At the HSE06 + spin-orbit coupling level, monoclinic Y2SnTe4 (space group C2/m) shows a undoped Seebeck coefficient with scattering by density of states (600 K) of 79 μV/K and a undoped Seebeck coefficient with scattering by density of states (900 K) of 53 μV/K.
At the DFT-r2SCAN level, InSbO4 (space group P21/c) (at 300 K) shows a frequency below which heat is carried in 100 nm grains (50%) of 119 cm-1 and a frequency below which heat is carried in 100 nm grains (90%) of 242 cm-1.